First-principles data

Q: What does DFT-r2SCAN give for BaPtGeSi2 (space group #107)?
A: The colour CIELAB (L*) is 73, the colour CIELAB (a*) is 2, the colour CIELAB (b*) is -2 and the colour CIELAB (C*) is 3.